Simulation summary

Calculations on InAlPAs in Pm, No. 6 (-1.5% [010] uniaxial strain) with HSE06@PBE yield a calculated band gap of 1.62 eV.
Calculations on an isolated sheet of W2S3Se with PBEsol (remark: doubtful) yield an ionization energy of 5.37 eV.
With PBE, we obtain for TaTi3Si4 in Pmmm, No. 47 a density of states within about 0.2 eV of the Fermi level of 0.614 states/eV per atom.
With MACE-MPA-0 (machine-learned potential), we obtain for YMnBi2 in I4/mmm, No. 139 a volume of 25.9 Å³/atom.
Calculations on CoNi6Al in P4/mmm, No. 123 with PET-OMat-S (machine-learned potential) yield an energy of formation of -0.20 eV/atom.
Calculations on Ca2MgNiO6 in P4/mmm, No. 123 with PET-OMat-S (machine-learned potential) yield a volume of 11.6 Å³/atom.
With r²SCAN, we obtain for TiMoCSi in R3m, No. 160 (under +3.6% shear between [11-20] and [1-100]) a density of states within about 0.2 eV of the Fermi level of 0.724 states/eV per atom, a mean Fermi velocity of 3.518 10⁵ m/s, an energy relative to the unstrained cell of 3.325 meV/atom and a shear stress of 2.338 GPa.
With HSE06, we obtain for ScPb2TaO6 in Amm2, No. 38 a calculated smallest direct gap of 3.964 eV.
With RPBE, we obtain for Ba2LiScO4 in P4/mmm, No. 123 a hole mass (harmonic mean over directions) of 0.970 m_e.
With PBE, we obtain for Sn2GeTe3 in P-3m1, No. 164 (-1% [0001] uniaxial strain) a volume of 30.7 Å³/atom.
Calculations on SrEuMg4Sb4 in P2/m, No. 10 with PET-OMat-S (machine-learned potential) yield a bulk modulus of 37 GPa.
As measured, CuAl (C2/m) has a formation enthalpy of -9.8 kcal/mol (298 K). With PET-MAD-S 1.6 (machine-learned potential), we obtain for CuAl in R-3m, No. 166 an energy of formation of -0.11 eV/atom.